DFT results

Q: What does HSE06 give for Ga replacing As near the interface between an Al₂O₃ overlayer and cation-terminated In₀.₅Ga₀.₅As(001) (at 2.6 Å into In₀.₅Ga₀.₅As off interface 1, the cation-terminated In₀.₅Ga₀.₅As (001) upper face bordering Al₂O₃, with bonds to 2 Ga and 2 In) (remark: one site in one model; one charge is only metastable; includes a wider rearrangement of the stack; not converged with the cell's size; this method missed its lab check; includes rebonding)?
A: The trap energy E_T − E_v in In₀.₅Ga₀.₅As band-edge reference, vertical transition -1 → 0 is 0.27 eV, the reorganization energy in the final charge state, q = -1 → 0 is 0.96 eV and the ΔQ = (Σ m_i ΔR_i²)^½ between charge states 0 and -1 is 12.6 amu^½ Å.